Crystal; Space group; System; Theory; Remark; Result
(110) Rb₂ReBr₆ surface; Fm3̄m; 11.1 Å film; optPBE-vdW; not the ground state; ionization potential (IP) 5.72 eV
Hf₂ZrTaSe₈; Pm; isolated sheet, 2 layers; HSE06+D3(BJ); -; mean density of states in a window of roughly ±0.2 eV centred on EF 0.195 states/eV per atom
Zr₂I₅Cl; Amm2; -; PET-OMat-S+D3(BJ) (machine-learned potential); -; ΔEf -1.41 eV per atom
rock-salt ScS; Fm-3m; Mn substituting for Sc, 1 in 16; r²SCAN; -; "unit cell dimension a 5.209 Å; average bond length at the dopant site (6 nearest neighbors) 2.572 Å; relative variation of the volume per atom -0.039 %"